Simulation summary

formula & space group & theory & result \\
\hline
TiV₅Pt₂ & P4̄m2, tetragonal & r²SCAN+rVV10 & density of states within about 0.4 eV of the Fermi level 1.020 states/eV per atom; energy of mixing from Ti3Pt and V3Pt in the Pm-3n structure -9.727 meV/atom \\
Hf₁₁CdSi₈ & I4/m, tetragonal & r²SCAN & density of states within about 0.4 eV of the Fermi level 0.479 states/eV per atom \\